HSE06 hybrid DFT run on monoclinic hafnium oxide, tantalum–indium complex (Ta_Hf–In_Hf), charge -1, spin 1/2, about C1 symmetry, nucleus: Hf with 7 O at 2.04 to 2.24 Å, 3.41 Å from the atom with the most spin finished: N↑ − N↓ in the atom's Voronoi cell = 0.008 electrons, s-projected spin magnetization within the atom's PAW sphere = 0.001 electrons, integrated d spin density inside the atomic PAW sphere = 0.007 electrons
r2SCAN meta-GGA run on Cu diffusion along the Σ5 (001) twist grain boundary in fcc Rh (remark: this method missed its lab check) finished: migration energy of the Cu–vacancy pair on Rh sites along [310] = 0.54 eV, migration energy of the Cu–vacancy pair on Rh sites along [-130] = 0.54 eV
HSE06 hybrid DFT run on α-Al2O3 [R-3c], Cl on O's site next to Y on Al's site, charge 0, spin 1/2, about C1 symmetry, nucleus: O with 3 Al at 1.80 to 1.91 Å and 1 Y at 2.16 Å, 2.16 Å from the atom with the most spin (remark: this charge is never the stable one) finished: isotropic ¹⁷O HFCC = -0.94 MHz, A_dip(¹⁷O) (A∥ = A_iso + 2A_dip) = -4.44 MHz, N↑ − N↓ in the atom's Voronoi cell = 0.054 electrons, atomic p spin population ρp (PAW sphere) = 0.012 electrons
HSE06 hybrid DFT run on ordered Hf0.5Zr0.5O2 [Pc, monoclinic], interstitial oxygen, spin state with total moment 0 μB for defect charge +2 and 1 μB for defect charge +1, metastable form of the defect at charge +1 (remark: one charge is never the lowest (negative U); such values missed their lab check) finished: effective phonon energy at charge +2, +2/+1 configuration coordinate = 70 meV, Franck–Condon relaxation energy in charge state +1 after a vertical transition from charge state +2 = 3.70 eV, Huang–Rhys S of the final charge state +1 after a vertical transition at the geometry of charge state +2 = 99, effective phonon energy at charge +1, +2/+1 configuration coordinate = 36 meV
ωB97M-V/C-PCM//B3LYP-D4 run on solution-phase reaction Br2 + Cd(OH)(SeH)(H2O)2 → CdBr(OH)(H2O)2 + SeHBr (solvent: water), 1 M undissociated species in pure water, implicit solvent only (remark: checked against only a few measurements) finished: Gibbs free energy of reaction at 25 °C = -106.1 kJ/mol
harmonic transition-state theory on RPBE//rev-vdW-DF2 run on the reaction Ti(cyclo[CCHCHCHCH])(Cp)* → Ti(Cp)* + cyclo[CCHCHCHCH]* on Si/Ti-terminated C54-TiSi2(131) (axes a < b < c) (remark: an adsorbate's ring lies on the surface, and has nearly left its metal; the saddle has no imaginary mode on a rigid slab) finished: log10 of the forward rate coefficient in s⁻¹ at 200 °C = 7.7, log10 of the forward rate coefficient in s⁻¹ at 300 °C = 8.6, log10 of the forward rate coefficient in s⁻¹ at 400 °C = 9.2
r2SCAN meta-GGA run on In2O3 in the amorphous state, O atom (bonded to 3 In; to 4 In without the defect; 1.90 Å from the defect) at an O vacancy (charge 0; the missing O was bonded to 3 In; nearest metals In at 1.9 Å, In at 2.0 Å, In at 2.3 Å, In at 2.5 Å and In at 3.4 Å) (remark: such values missed their lab check; a learned potential made the glass; it may ionize in a larger cell; includes a lasting rearrangement of the glass) finished: ¹⁷O quadrupolar coupling constant C_Q = 4.93 MHz, quadrupolar asymmetry = 0.16
r2SCAN with semicore states run on amorphous oxide with a metal composition of In:Ga:Zn = 2:1:3, Zn atom (bonded to 4 O at 1.89 to 2.03 Å), pristine, quenched model 5 (remark: such values missed their lab check; a learned potential made the glass) finished: ⁶⁷Zn C_Q = -24.7 MHz
optB88-vdW//rev-vdW-DF2 run on CH3OH(ads) → CH2OH(ads) + H(ads) on Mo(321) at a F precoverage of 10.8 nm⁻², periodic surface cell of 1.11 square nanometres (remark: not checked against measurements) finished: ΔE_rxn (species adsorbed separately) = 0.70 eV
LAK on r2SCAN geometries run on amorphous gallium zinc oxide with an atomic Ga:Zn ratio of 1:1, Ga atom (bonded to 4 O at 1.79 to 1.88 Å), pristine, quenched model 5 (remark: such values missed their lab check; a learned potential made the glass) finished: NQCC C_Q for Ga-71 = -19.1 MHz
r2SCAN meta-GGA run on hexagonal titanium silicon carbide (Ti3SiC2) [P63/mmc, hexagonal], diffusion of interstitial sodium finished: QB(Na, TS) from Bader charge analysis = 0.68 e, μ(Na) at the transition state = 0 μB, relaxation volume ΔV_rel at the transition state = 16.4 Å3, nearest sodium-silicon distance at the transition state = 2.46 Å, nearest sodium-titanium distance at the transition state = 2.54 Å
r2SCAN meta-GGA run on cubic ruthenium (Ru) [Fm-3m, cubic], hydrostatic tensile loading (remark: run without spin, though a magnetic state lies lower at the highest stress; past the first instability in r2SCAN) finished: d(Ru–Ru) of the most stretched bond at a mean linear strain of 16% = 3.104 Å, d(Ru–Ru) of the most stretched bond at a mean linear strain of 18% = 3.158 Å